Computed values

r²SCAN + T-matrix and Boltzmann transport gives O_i in wurtzite aluminum nitride (space group P63mc, #186) (defect charge +1, spin moment 1 μB, 1×10²⁰ defects per cm³, phonon-electron scattering not included) (remark: this method missed its lab check on dopants that give free carriers; the defect's scattering is probably a little low; leaves out scattering by the defect's spin or reorientation) a 300 K lattice thermal conductivity k⊥c of 190 W/(m·K) and a κph(300 K) along c of 175 W/(m·K).
harmonic transition-state theory on optB88-vdW//rev-vdW-DF2 predicts that the surface reaction MoO2I2(ads) + Al(ads) → MoO2I(ads) + AlI(ads) on Mo(321) (remark: the same calculation in rev-vdW-DF2 missed its lab check on barriers) has a lg(kf/s⁻¹) at 200 °C, site-normalised, unit coverages of 8.2, a lg(kf/s⁻¹) at 300 °C, site-normalised, unit coverages of 8.9, a lg(kf/s⁻¹) at 400 °C, site-normalised, unit coverages of 9.4 and a log₁₀(k_−1/s⁻¹), reverse step, per site with θ = 1 for each reacting adsorbate, T = 300 °C of 10.3.
harmonic transition-state theory on optB88-vdW//rev-vdW-DF2 gives splitting of chemisorbed SiHI into adsorbed SiI and a hydrogen adatom on Si-terminated TaSi2(10-12) (remark: the same calculation in rev-vdW-DF2 missed its lab check on barriers) a log10 of the forward rate coefficient in s⁻¹ at 200 °C of 13.0, a log10 of the forward rate coefficient in s⁻¹ at 300 °C of 13.0, a log10 of the forward rate coefficient in s⁻¹ at 400 °C of 13.1 and a log₁₀(k_−1/s⁻¹), reverse step, per site with θ = 1 for each reacting adsorbate, T = 300 °C of 10.6.
HSE06 (partly with r²SCAN force constants) + T-matrix and Boltzmann transport predicts that P_Al in α-aluminum oxide (charge state 0, 1×10²⁰ defects per cm³) (remark: the same calculation in r2SCAN missed its lab check) has a 300 K lattice thermal conductivity k⊥c of 30.3 W/(m·K) and a κph(300 K) along c of 30.0 W/(m·K).
HSE06 on r²SCAN geometries predicts that an O atom (bonded to 2 In and 2 Zn; 3.82 Å from the defect) at interstitial H (charge -1; as a hydroxyl; nearest metals In at 2.3 Å, Zn at 2.3 Å, In at 2.4 Å, In at 2.5 Å and In at 2.9 Å) in non-crystalline In-Zn oxide of metal composition In:Zn = 2:1 (remark: such values missed their lab check; a learned potential made the glass; it may ionize in a larger cell; metals trap two of the electrons, and in HSE06 such forms are almost never as stable as charge +1; includes a lasting rearrangement of the glass) has a ¹⁷O quadrupolar coupling constant C_Q of 3.92 MHz.
rev-vdW-DF2 gives the surface step HI* + O* → OH* + I* over Al/Sc-terminated Al3Sc(111) (remark: this method missed its lab check) an activation energy Ea (reference: reactants adsorbed separately) of 0.17 eV.
transition-state theory on r²SCAN+rVV10 predicts that one adsorbed Mo atom on a (110)-oriented Cu substrate compressed by 3% along both in-plane directions (remark: not checked against measurements; the adatom is metastable, as it's lower once it enters or rearranges the surface; the adatom is partly embedded, or the surface buckles under it; the prefactor is assumed, and may be tenfold off; only a scale, as the barrier is under 3 kT) has a hop frequency per pathway in the easiest direction at 400 °C of 5.4e+11 s⁻¹.
ωB97M-V//ωB97X-D3(BJ) predicts that the reaction CCl2BrI⁺(g) → CCl2I⁺(g) + Br(g) (remark: not checked against measurements; the ion is at best metastable) has a dissociation energy D_0 of 0.37 eV.